When CsSbAs₂O₈ (P3̄) is calculated with r2SCAN, the electron effective mass is 0.68 m_e. When ZnLiFrPo₂ (I4̄m2) is calculated with r2SCAN+rVV10, the electron effective mass is 0.11 m_e. We ran r2SCAN on Tb2O3 (P-3m1) and found that its electron effective mass is 0.81 m_e. When NaBaTbCl6 (P-31c) is calculated with r2SCAN+rVV10, the electron effective mass is 3.10 m_e. We ran r2SCAN on AgCd₂P₂O₈ (P1̄) and found that its electron effective mass is 15.00 m_e. When Nb3O7F (Cm) is calculated with r2SCAN, the electron effective mass is 1.10 m_e. We ran r2SCAN on MnCaSe₂ (R3̄m) and found that its electron effective mass is 0.71 m_e. We ran r2SCAN on InTl₂NaF₆ (Fm3̄m) and found that its electron effective mass is 0.56 m_e. We ran r2SCAN+rVV10 on Ca₃Tl₂Br₈ (C2/m) and found that its electron effective mass is 0.72 m_e. We ran r2SCAN+U on FeLi₄TeO₆ (C2) and found that its electron effective mass is 0.64 m_e. When CrFeTeO₆ (P4₂nm) is calculated with r2SCAN+U, the electron effective mass is 2.70 m_e. When Cs3Be2PaO6 (P-3m1) is calculated with r2SCAN, the electron effective mass is 1.40 m_e.